Calculated properties

When InZr3N [Cmcm, #63] is calculated with phonons alone in r2SCAN, at 300 K, the electron MFP at 300 K from r²SCAN is 5.5 nm.
When TaZr4N4 [I4/m, #87] is calculated with phonons alone in r2SCAN, at 300 K, the electron MFP at 300 K from r²SCAN is 6.0 nm.
When CuAl2-type Ta2Ni [I4/mcm] is calculated with phonons alone in r2SCAN, at 300 K, the electron MFP at 300 K from r²SCAN is 3.1 nm.
When InNi4Sc [F-43m, #216] is calculated with phonons alone in r2SCAN, at 300 K, the electron MFP at 300 K from r²SCAN is 5.3 nm.
We ran phonons alone in r2SCAN, at 300 K on ordered ScSe0.75S0.25 [Cmmm, #65] and found that its electron MFP at 300 K from r²SCAN is 3.2 nm.
When CuIr4 [R-3m, #166] is calculated with phonons alone in r2SCAN, at 300 K, the electron MFP at 300 K from r²SCAN is 7.9 nm.
We ran phonons alone in r2SCAN, at 300 K on Ir4CaSi3 [P4/mmm, #123] and found that its electron MFP at 300 K from r²SCAN is 12.4 nm.
When Cu3In2 [P-3m1] is calculated with phonons alone in r2SCAN, at 300 K, the electron MFP at 300 K from r²SCAN is 19.2 nm.
We ran phonons alone in r2SCAN, at 300 K on Er3Pr2Se6 [C2/m, #12] and found that its electron MFP at 300 K from r²SCAN is 6.0 nm.
When GaZr4N2 [Cmcm, #63] is calculated with phonons alone in r2SCAN, at 300 K, the electron MFP at 300 K from r²SCAN is 6.2 nm.
When SnSc3N [Pm-3m, #221] is calculated with phonons alone in r2SCAN, at 300 K, the electron MFP at 300 K from r²SCAN is 4.5 nm.
When Zn2PtCa3 [Pnma, #62] is calculated with phonons alone in r2SCAN, at 300 K, the electron MFP at 300 K from r²SCAN is 4.6 nm.
We ran phonons alone in r2SCAN, at 300 K on Al4PdLa2Ge2 [I4/mmm, #139] and found that its electron MFP at 300 K from r²SCAN is 4.4 nm.
When InZr2N MAX phase is calculated with phonons alone in r2SCAN, at 300 K, the electron MFP at 300 K from r²SCAN is 6.5 nm.
We ran phonons alone in r2SCAN, at 300 K on In3Pd4Sr2 [Cmce, #64] and found that its electron MFP at 300 K from r²SCAN is 6.5 nm.
We ran phonons alone in r2SCAN, at 300 K on ordered Cu2Se2.5S0.5 [Pmmn, #59] and found that its electron MFP at 300 K from r²SCAN is 2.2 nm.
When AlPtHf [P-62m, #189] is calculated with phonons alone in r2SCAN, at 300 K, the electron MFP at 300 K from r²SCAN is 3.1 nm.
We ran phonons alone in r2SCAN, at 300 K on CaMgAl4 [F-43m] and found that its electron MFP at 300 K from r²SCAN is 9.1 nm.
When Pt4La3 [R-3, #148] is calculated with phonons alone in r2SCAN, at 300 K, the electron MFP at 300 K from r²SCAN is 4.3 nm.
We ran phonons alone in r2SCAN, at 300 K on NbZr5C6 [C2/m, #12] and found that its electron MFP at 300 K from r²SCAN is 9.6 nm.
When SnLa4Te3 [P2/c, #13] is calculated with phonons alone in r2SCAN, at 300 K, the electron MFP at 300 K from r²SCAN is 7.9 nm.
We ran phonons alone in r2SCAN, at 300 K on Al2ZnTi [P4/mmm, #123] and found that its electron MFP at 300 K from r²SCAN is 22.0 nm.
When Zr2YN3 [I4/mmm, #139] is calculated with phonons alone in r2SCAN, at 300 K, the electron MFP at 300 K from r²SCAN is 5.2 nm.
When Hf3ScSi4 [Pm, #6] is calculated with phonons alone in r2SCAN, at 300 K, the electron MFP at 300 K from r²SCAN is 7.5 nm.